{"compound": "Tl2NiPdF6", "space_group": "P4/mmm, No. 123", "method": "r2SCAN+U", "atomic volume [Å³ per atom]": 14.8}
{"compound": "K3NaW2Tc2O12", "space_group": "I-4m2", "method": "r2SCAN+rVV10", "ρ_calc [g/cm3]": 6.28, "energy relative to competing phases [meV per atom]": 7, "atomisation energy per atom [eV atom⁻¹]": 5.60, "electronic density of states at the Fermi level N(EF) [per eV per atom]": 0.08}
{"compound": "BaSrBr2F2", "space_group": "P4mm, No. 99", "method": "r2SCAN meta-GGA", "theoretical energy band gap [eV]": 5.42}
{"compound": "TlC3F", "space_group": "P-3m1", "method": "HSE06 hybrid DFT", "theoretical energy band gap [eV]": 0.00}
{"compound": "Ag2Fe2TeSe3", "space_group": "C2", "method": "r2SCAN meta-GGA", "formation energy from the elements [eV atom⁻¹]": -0.25}
{"compound": "Ag3Sb", "space_group": "I-43m", "method": "r2SCAN meta-GGA", "net magnetization [μB per atom]": 0.00}
{"compound": "CsRh3Pb3", "space_group": "R-3m, No. 166", "method": "r2SCAN meta-GGA", "ρ_calc [g/cm3]": 8.36, "energy relative to competing phases [meV per atom]": 332, "atomisation energy per atom [eV atom⁻¹]": 3.50, "electronic density of states at the Fermi level N(EF) [per eV per atom]": 0.98}
{"compound": "samarium ditelluride (SmTe2)", "space_group": "I4/mmm, No. 139", "method": "DFT (PBE)", "formation energy from the elements [eV atom⁻¹]": -1.19}
{"compound": "KTeO3", "space_group": "Fm-3m, No. 225", "method": "r2SCAN+rVV10", "ρ_calc [g/cm3]": 5.30, "atomisation energy per atom [eV atom⁻¹]": 3.81}
{"compound": "NaCdSb", "space_group": "Pnma, No. 62", "method": "HSEsol", "net magnetization [μB per atom]": 0.00}
{"compound": "NiAl(BO3)2", "space_group": "P-1, No. 2", "method": "r2SCAN+U", "net magnetization [μB per atom]": 0.00}
{"compound": "LaCo2B2", "space_group": "I4/mmm", "method": "DFT (PBE)", "compression modulus [GPa]": 136}
{"compound": "Nb2Mn4Si5", "space_group": "Ibam", "method": "r2SCAN meta-GGA", "ρ_calc [g/cm3]": 6.22, "energy relative to competing phases [meV per atom]": -26, "atomisation energy per atom [eV atom⁻¹]": 4.97, "electronic density of states at the Fermi level N(EF) [per eV per atom]": 0.41}
{"compound": "Pb6LaO7Br", "space_group": "Cmcm", "method": "r2SCAN+rVV10", "ρ_calc [g/cm3]": 8.37, "energy relative to competing phases [meV per atom]": -5, "atomisation energy per atom [eV atom⁻¹]": 4.65}
{"compound": "CsCl-type ruthenium monosilicide", "method": "r2SCAN meta-GGA", "formation energy from the elements [eV atom⁻¹]": -0.65, "measured": "RuSi (phase not stated): formation enthalpy -67 kJ/mol, or -0.347 eV/atom (298 K)"}
{"compound": "BeSiO3", "space_group": "Pbcm, No. 57", "method": "r2SCAN0", "net magnetization [μB per atom]": 0.00}
{"compound": "Cs2EuCdSb2", "space_group": "Pmc21", "method": "r2SCAN+rVV10", "atomic volume [Å³ per atom]": 36.1}
{"compound": "NaEuO2", "space_group": "I41/amd", "method": "r2SCAN meta-GGA", "largest atomic magnetic moment [Bohr magnetons]": 5.96, "Js [T]": 1.21}
{"compound": "MgSiN2", "space_group": "R-3m", "method": "the RPA on two polymorphs (on PBEsol's orbitals)", "energy above the other polymorph in the random phase approximation [meV per atom]": 263}
{"compound": "Tb3Os", "space_group": "P42/n", "system": "no spin", "method": "r2SCAN meta-GGA", "ρ_calc [g/cm3]": 10.59, "electronic density of states at the Fermi level N(EF) [per eV per atom]": 1.106}
{"compound": "BaLaNiO4", "space_group": "P4/mmm", "method": "r2SCAN meta-GGA", "ρ_calc [g/cm3]": 6.75, "energy relative to competing phases [meV per atom]": 52, "atomisation energy per atom [eV atom⁻¹]": 5.69, "electronic density of states at the Fermi level N(EF) [per eV per atom]": 0.13}
{"compound": "NaLiAl2Se4", "space_group": "I-4, No. 82", "method": "HSEsol", "theoretical min. direct gap [eV]": 3.89, "ρ_calc [g/cm3]": 3.38, "energy relative to competing phases [meV per atom]": 18}
{"compound": "V2OsN", "space_group": "P-6m2, No. 187", "method": "r2SCAN meta-GGA", "formation energy from the elements [eV atom⁻¹]": -0.68}
{"compound": "CuS2", "space_group": "Pnnm", "system": "metal: Li, role: cathode", "method": "r2SCAN+rVV10", "mean discharge potential against lithium with a lower cut-off of 1.5 V [V]": 2.11, "specific capacity for lithium down to 1.5 V [mAh/g]": 840, "ΔV/V (Li half-cell, discharged to 1.5 V) [%]": 112}